First-principles data

Formula; System; Functional; Remark; Shortest In–O bond length [Å]; In-O bond length (max) [Å]; d(In–O_ads) [Å]
bare bixbyite In2O3(111); "surface In atom (bonded to 5 O, and to O of the adsorbate; 1.0 Å below the adsorbate-free surface's top heavy atom; one of 2 alike) beside intact adsorbed acetylacetone (enol), coverage 0.56 per nm²"; r2SCAN+rVV10; at best metastable, as a reacted form is lower; 2.12; 2.43; 2.18